{"compound": "amorphous SiO2 surface with an OH density of 4.1 nm⁻²", "system": "tetrakis(dimethylamido)zirconium adsorbed, A = 1.45 nm² per cell", "method": "HSE06-D3(BJ)//r2SCAN+rVV10", "remark": "not checked against measurements; one patch of a glass that a learned potential made; the slab has a lower form", "molecular adsorption energy (negative if bound) [eV]": -1.42}